First-principles data

Formula & Symmetry & Method & Remark & Enthalpy of formation [eV atom⁻¹] \\
\hline
NaMgNdHg & #216 & DFT-PBEsol & not the ground state & -0.13 \\
InAl$_{3}$NAs$_{3}$ & #8 & optB88-vdW & doubtful: it includes the strain energy of another functional's geometry & -0.41 \\
Al$_{2}$NP & #156 & r2SCAN+D3(BJ) & doubtful: it includes the strain energy of another functional's geometry & -0.82 \\
RuIrGeSi & #4 & DFT-PBEsol & - & -0.43 \\
PbTi$_{2}$HfO$_{6}$ & #123 & SevenNet-0 (machine-learned potential) & - & -2.42 \\
Na$_{2}$Hf$_{3}$Cl$_{8}$ & #160 & revTPSS & doubtful: it includes the strain energy of another functional's geometry & -1.51 \\
IrPt$_{3}$Ni$_{4}$Si$_{8}$ & #6 & PET-OMat-S (machine-learned potential) & - & -0.57 \\
Pb$_{3}$ZrTi$_{2}$O$_{9}$ & #6 & DFT-PBE & - & -2.51 \\